Simulation summary

Compound, System, Method, Remark, Result
Mo substituting for Ni at the Σ5 (310)[001] symmetric tilt grain boundary in fluorite NiSi2, "Ni-site substitution at the site of greatest compression, GB area per solute 0.92 nm²", DFT (r2SCAN), not checked against measurements, impurity segregation energy with respect to a substitutional lattice site in bulk NiSi2 (negative if bound) 1.09 eV
Sb_Si at the NiSi2(111)/3C-SiC(111) coincidence interface with Si termination on both sides, "solute coverage 1 atom per 1.13 nm², 9:13 coincidence cell, 13.9° rotation, SiC strained 2.9% and 2.9%", RPBE, "not checked against measurements; an idealized interface, with no sites tried inside the SiC", energy of the solute at its most stable segregation site minus that on a substitutional site in bulk NiSi2 -0.75 eV